When tetragonal AgTl2AsTe2 (I-4m2) is calculated with DFT-HSE06, the density of states within about 0.2 eV of the Fermi energy is 0.034 states/eV per atom.
We ran PET-OMat-S (machine-learned potential) on rhombohedral CaPd2Sn (R-3m) (+4.5% uniaxial strain parallel to [1-100]) (remark: without LO-TO splitting) and found that its highest optical phonon frequency at Γ is 216 cm⁻¹.